DFT results

When InGaSbP [Cm] is calculated with GGA-PBEsol, the highest zone-centre vibration of the computed cell is 339.4 cm⁻¹ and the energy of mixing from InGaP2 and InGaSb2 in the Cm structure is 42.22 meV/atom.
We ran r2SCAN meta-GGA on LiCuS [Cmcm] and found that its highest zone-centre vibration of the computed cell is 361.4 cm⁻¹.